Computed values

formula & symmetry & system & measured & functional & remark & n$_e$ − n$_o$ \\
\hline
Rh$_4$TiHf$_3$As$_4$ & P$\bar{4}$3m & - & - & DFT (PBEsol) & - & 0.000 \\
Ca$_4$H$_5$F$_3$ & P$\bar{4}$3m & - & - & DFT (PBEsol) & - & 0.000 \\
Sr$_4$H$_5$F$_3$ & P$\bar{4}$3m & - & - & DFT (PBEsol) & - & 0.000 \\
Sr2BrCl3 & P-4m2 & - & - & DFT (PBEsol) & - & 0.000 \\
Ga$_2$Ge$_2$O$_7$ & Fd$\bar{3}$m & - & - & DFT (PBEsol) & - & 0.000 \\
Ga$_2$O$_3$ & R$\bar{3}$ & under an applied pressure of 9 GPa & - & r2SCAN meta-GGA & doubtful: two programs disagree under PBEsol & -0.089 \\
Ca$_3$SbBrCl$_2$ & P4/mmm & - & - & r2SCAN+D4 & doubtful & -0.047 \\
KLi6PO6 & R-3m & - & - & DFT (PBEsol) & - & 0.004 \\
B3 ZnO & - & - & ZnO (hexagonal, P63mc): size of the birefringence 0.016 (at 589 nm) & r2SCAN+D3(BJ) & - & 0.000 \\
Mo$_2$InKO$_8$ & P$\bar{3}$m1 & - & - & r2SCAN meta-GGA & doubtful: two programs disagree under PBEsol & -0.057 \\
HfGeO$_4$ & I$\bar{4}$m2 & - & - & DFT (PBEsol) & - & 0.012 \\
CaBiSbTiO6 & R3 & - & - & r2SCAN meta-GGA & doubtful: two programs disagree under PBEsol & -0.131 \\